Task: estimate the PBE result for Ba2PbAs2O8 (P1) (remark: doubtful: it includes the strain energy of another functional's geometry).
Answer: ΔH$_{mix}$ relative to Pb$_{3}$As$_{2}$O$_{8}$ (C2) and Ba$_{3}$As$_{2}$O$_{8}$ (C2) 0.957 meV per atom